Computed values

According to SevenNet-l3i5 (machine-learned potential), ordered Ga$_{0.5}$Al$_{0.5}$P in R3m, no. 160 has a volume per atom of 20.8 Å³ per atom.
According to HSE06, Cd$_2$HgSeTe$_2$ in C2, no. 5 has a theoretical band-gap energy of 0.97 eV.